BiFeO3 (space group Cc)
functional: r²SCAN
modulus of rigidity: 26 GPa
elastic modulus (E): 69 GPa

Li6Mn4TeF12 (space group I-43m)
functional: r²SCAN+U
volume: 15 Å^3/atom